DFT results

At the r2SCAN+SOC level, a (100) slab of PdSi2Ti2 (P4/mbm, tetragonal) (6.2 Å film) shows a work function of 3.78 eV.

According to HSE06 hybrid DFT, a (11-20) slab of Ni3PdPt2 (P3m1, trigonal) (4.0 Å film) has a work function of 4.48 eV.

At the r2SCAN meta-GGA level, a (10-11) slab of Ge2Mg2Rh3 (R-3m, rhombohedral) (3.6 Å film) shows a work function of 3.77 eV.

According to v2-sregTM, a (10-10) slab of AsS2Sc3 (P-3m1, trigonal) (6.4 Å film) has a work function of 3.80 eV.

At the HSE12 level, a (001) slab of Bi2CaIn3 (C2/c, monoclinic) (17.9 Å film) (remark: doubtful: the cells may differ in a second way, such as a distortion that only some of them made, so their differences needn't come from the stated change) shows a work function of 4.02 eV.

According to DFT-LDA, the (11-20) surface of Mg4Pd2GaAl (P-6m2) (10.9 Å film) has a work function of 4.38 eV.

At the HSE06 hybrid DFT level, a (001) slab of Ag4Se5Sn (I4/m, tetragonal) (8.2 Å film) shows a work function of 5.29 eV.

At the HSE06 hybrid DFT level, a sheet of CoTeS (remark: doubtful) shows a work function of 4.71 eV.

According to DFT-LDA, the (100) surface of BaCuAlSi2 (I-4m2) (6.5 Å film) has a work function of 3.90 eV.

At the r2SCAN meta-GGA level, a (110) slab of HfIr5Ta4 (P4/mmm, tetragonal) (4.1 Å film) shows a work function of 4.33 eV.

According to r2SCAN meta-GGA, the (10-10) surface of MgHf2Ni4Al (P-3m1) (3.6 Å film) has a work function of 3.76 eV.

At the HSE06 hybrid DFT level, a (11-20) slab of CRhTi2 (R-3m, rhombohedral) (7.4 Å film) shows a work function of 3.32 eV.

At the DFT (PBEsol) level, a (110) slab of AuCuMgY (F-43m, cubic) (7.1 Å film) shows a work function of 3.37 eV.

According to DFT (PBEsol), the (010) surface of Y3Au2Ge4 (C2/m) (8.7 Å film) has a work function of 3.82 eV.

According to vdW-DF3-opt1, the (0001) surface of TaZn3 (P63/mmc) (15.5 Å film) has a work function of 4.45 eV.

According to r2SCAN meta-GGA, a (0001) film of CoPd (about 8 Å thick ({111} on the underlying cubic axes), with Ag for the outermost Pd) has a work function of 4.60 eV.